Calculated properties

Ti5VGa3 (space group P63/mcm)
functional: DFT-r2SCAN
avg. Bader vol. (Ti): 12.5 Å3
avg. Bader vol. (V): 14.4 Å3
avg. Bader vol. (Ga): 21.8 Å3

RbVS2 (space group C2/c, #15)
functional: r2SCAN+rVV10
avg. Bader vol. (Rb): 28.6 Å3
avg. Bader vol. (V): 11.3 Å3
avg. Bader vol. (S): 34.5 Å3

ScRh4Zn3 (space group R-3m, #166)
functional: DFT-r2SCAN
avg. Bader vol. (Sc): 9.2 Å3
avg. Bader vol. (Rh): 17.4 Å3
avg. Bader vol. (Zn): 11.1 Å3

Zr3Cu4Sn4 (space group Immm)
functional: DFT-r2SCAN
avg. Bader vol. (Zr): 16.5 Å3
avg. Bader vol. (Cu): 14.9 Å3
avg. Bader vol. (Sn): 23.8 Å3